DFT results

At the RPBE//rev-vdW-DF2 level, the reaction CH3CH2OH* → CH3CH2O* + H* on Mo(110) precovered with 10.7 F per nm² (1.12 nm² cell) (remark: not checked against measurements; the layer has a lower arrangement that the search missed) shows a surface reaction energy ΔE, each adsorbate in its own cell of -0.83 eV. According to r2SCAN+rVV10//rev-vdW-DF2, the reaction Ir(Me-amd)(CO)2* → Ir(Me-amd)(CO)* + CO* on Si-terminated IrSi(011) (axes b < a < c) (Me-amd: N,N'-dimethylacetamidinate) (remark: this method puts whole depositions too far uphill) has a surface reaction energy ΔE, each adsorbate in its own cell of -0.26 eV. According to ωB97M-V//r2SCAN+rVV10, the reaction O-H* + RuCp2 → O-Ru(C5H5)* + CpH (RuCp2 = bis(cyclopentadienyl)ruthenium) at a full inhibitor layer of acetic acid (bound by AcOH + OH* → C2H3O2* + H2O; 3.4 per nm²) on amorphous SiO2 with 4.1 OH per nm² (1.45 nm² cell) (remark: not checked against measurements; one patch of a glass that a learned potential made; the separated products may be too high; the slab has a lower form) has a reaction energy to the fully separated products, referenced to the separated reactants of 2.17 eV. According to RPBE//rev-vdW-DF2, CH₂NH₂* -> CH₂NH* + H* on γ-TiAl(110) with Al termination (remark: not checked against measurements) has a surface reaction energy ΔE, each adsorbate in its own cell of 0.11 eV. At the optB88-vdW//rev-vdW-DF2 level, *AlHBr → *AlBr + *H on Al₃Ta(110) (Al-terminated) (remark: this method puts whole depositions too far uphill; the surface itself rearranges) shows a surface reaction energy ΔE, each adsorbate in its own cell of 0.58 eV. At the optB88-vdW//rev-vdW-DF2 level, the reaction CH3CH* → CH3C* + H* on Al/Rh-terminated RhAl(110) (remark: not checked against measurements) shows a surface reaction energy ΔE, each adsorbate in its own cell of -0.09 eV. At the r2SCAN+rVV10//rev-vdW-DF2 level, the chlorine-transfer step Cp2ScCl* + AlI₃* → Cp2Sc* + AlClI₃* on Al₃Sc(111) with Al/Sc termination (remark: this method puts whole depositions too far uphill) shows a surface reaction energy ΔE, each adsorbate in its own cell of 0.76 eV. According to optB88-vdW//r2SCAN+rVV10, the reaction N-H* + Ru(tmm)(CO)3 → N-Ru(CO)3(tmm·H)* (Ru(tmm)(CO)3 = tricarbonyl(trimethylenemethane)ruthenium) at a full inhibitor layer of trichloro(propyl)silane (bound by Si(nPr)Cl3 + H* → SiC3H7Cl2* + HCl; 2.6 per nm²), less one molecule per cell, on amorphous Si3N4 with 4.3 NH2 and 4.3 NH per nm² (1.16 nm² cell) (remark: not checked against measurements; its edge-sharing tetrahedra may be unusually reactive; one patch of a glass that a learned potential made; the slab has a lower form) has a ΔE, separated reactants → adsorbed products of 0.60 eV. According to r2SCAN+rVV10//rev-vdW-DF2, the reaction TiI2* + H* → TiI* + HI* on Si-terminated TiSi(210) (axes b < c < a) (remark: this method puts whole depositions too far uphill) has a surface reaction energy ΔE, each adsorbate in its own cell of 2.07 eV. At the rev-vdW-DF2 on r2SCAN+rVV10 geometries level, the reaction In-O + H2O → In-OH + H-O of one molecule with one In-O bond in amorphous In2O3 (at one 2.19 Å bond picked as typical, with the attacked In bonded to 6 O, and the leaving O to 4 In at angles of 98°, 106° and 108° to the bond) (remark: the same calculation in r2SCAN+rVV10 missed its lab check on reaction energies; a learned potential made the glass; other bonds change too; the search is unsure in glasses with a metal; the molecule falls apart with no barrier; the attacked bond doesn't fully break; counted from a lower form of the glass) shows an energy of reaction from the separated gas molecule and glass, negative when energetically favored of 1.29 eV. According to RPBE//rev-vdW-DF2, the reaction CH3CHCHC* → CH2CHCHC* + H* on Rh(211) (remark: not checked against measurements) has a surface reaction energy ΔE, each adsorbate in its own cell of -0.16 eV. According to r2SCAN+rVV10//rev-vdW-DF2, the reaction CCHCC* → CHC* + C2* on Ir(211) (remark: not checked against measurements) has a surface reaction energy ΔE, each adsorbate in its own cell of -1.04 eV.